Simulation summary

When CrWSi₂C₄ (space group #156) (on the lattice of WMoSi2C4) is calculated with DFT (PBEsol), the lowest Γ-point phonon frequency excluding acoustic modes (imaginary reported as negative) is 80.65 cm⁻¹.
We ran MACE-MPA-0 (machine-learned potential) on InNbTaC (space group #164) and found that its lowest Γ-point phonon frequency excluding acoustic modes (imaginary reported as negative) is 50.45 cm⁻¹.
We ran Stillinger-Weber (force field) on ordered ZnS₀.₅Te₀.₅ (space group #156) (+1.2% biaxial strain in the (11-20) plane) and found that its lowest Γ-point phonon frequency excluding acoustic modes (imaginary reported as negative) is 32.50 cm⁻¹.
When KGaC2O6 (space group R-3) is calculated with DFT (PBEsol), the lowest Γ-point phonon frequency excluding acoustic modes (imaginary reported as negative) is 115.5 cm⁻¹, the mean high-frequency relative permittivity is 2.798, the isotropically averaged refractive index n(λ → ∞) is 1.673 and the double refraction (ne − no) is -0.245.